DFT results

Within DFT (r2SCAN), HfZr2Pt4As4 (#6) is found to have a cell volume per atom of 18.2 A^3/atom.